Computed values

AsNbO<sub>2</sub>Sr in P4/mmm by MVS → near-Fermi-level density of states (DOS, window half-width ≈ 0.2 eV) 0.054 states/eV per atom